First-principles data

Q: What does r2SCAN meta-GGA give for a (11$\bar{2}$0)-oriented surface of ordered Hf$_{0.5}$Zr$_{0.5}$As$_{0.5}$P$_{0.5}$ in P$\bar{6}$m2 (9.2 Å thin film)?
A: The nearest-neighbor distance averaged over all atoms is 2.541 Å, the film thickness measured between the outermost atomic centers is 7.753 Å and the shortest interatomic distance is 2.444 Å.

Task: estimate the HSE06 hybrid DFT result for a (110)-oriented surface of VIr$_{2}$Zn in P4/mmm (7.9 Å thin film).
Answer: computed bandgap energy 0.0 eV

Task: estimate the r2SCAN meta-GGA result for Al$_\text{Si}$ in a sheet of silicon monophosphide (SiP) (sublattice concentration 1/32) (remark: doubtful).
Answer: ionization potential (IP) 6.0 eV

Q: What does DFT (PBEsol) give for a (010)-oriented surface of AuCoS$_{2}$ in P2/c (9.9 Å thin film)?
A: The specific surface energy is 0.7 J/m2.